{"formula": "gaseous tetrakis(tert-butoxo)zirconium (Zr(OtBu)4)", "case": "C atom (bonded to 3 H and C; one of 12 alike), isolated, in vacuum", "xc": "RPBE ΔSCF on r2SCAN+rVV10 geometries", "remark": "its lab check passed, but lacked some of these elements", "core-level C 1s binding energy (from the vacuum level, calibrated to one measured line) [eV]": 289.97, "core-level C 1s binding-energy shift (relative to C bonded to 4 H in gaseous CH4) [eV]": -0.87}